Computed values

[r2SCAN+rVV10] TlRbGe2Te3 (C2): E_form = -0.3 eV per atom
[r2SCAN+U] Sc2GaTiO6 (P63/mmc): E_form = -3.1 eV per atom
[r2SCAN+U] K3V2O6 (I4/mmm): E_form = -2.2 eV per atom
[r2SCAN] W2Gd2O9 (P2_1/c): E_form = -3.0 eV per atom; vs measured: formation enthalpy = -3795 kJ/mol (298 K)
[r2SCAN+U] AgNi3Fe2O10B2 (P2_1/c): E_form = -1.6 eV per atom
[r2SCAN+D4] Ag3LiSe2 (P-3m1): E_form = -0.4 eV per atom
[r2SCAN] Mo3O5 (Pnma), nonmagnetic calculation: E_form = -1.9 eV per atom
[r2SCAN] SrTi3Au5 (Pmma): E_form = -0.5 eV per atom
[r2SCAN] Co2Rh4Be2Al3 (I4/mmm): E_form = -0.8 eV per atom
[r2SCAN] NbCoSr3N4 (P-1): E_form = -0.9 eV per atom
[r2SCAN] HfPbF8 (I-4m2): E_form = -3.0 eV per atom
[HSE06] BeCs6Ge8 (Fmm2): E_form = -0.2 eV per atom
[PBEsol] Nd3Lu3CrSbTe (P-6): E_form = -0.5 eV per atom
[r2SCAN+rVV10] MoYSe3 (P-1): E_form = -1.3 eV per atom
[r2SCAN+U] Sc2FeCuO5 (P6_3/mmc): E_form = -2.7 eV per atom
[r2SCAN+U] beta-V2O5P (I4_1/amd): E_form = -2.5 eV per atom
[r2SCAN+rVV10] SnCu2O5 (P1): E_form = -1.1 eV per atom
[r2SCAN] AlZr6Ge (P2_1/m): E_form = -0.3 eV per atom
[r2SCAN+U] copper cobaltite (CuCo2O4) (P-1): E_form = -1.0 eV per atom
[r2SCAN+rVV10] Pd5As3 (C2): E_form = -0.3 eV per atom
[r2SCAN+U] Ni3CuO4 (C2/m): E_form = -1.1 eV per atom
[r2SCAN] Mn7Ca6NaTe14 (R-3): E_form = -1.1 eV per atom
[r2SCAN] Ta2ZrC2 (Fddd): E_form = -0.7 eV per atom
[r2SCAN] AlN (Pnma), no spin: E_form = -1.5 eV per atom; vs measured: AlN (P63mc): formation enthalpy = -80 kcal/mol (291 K)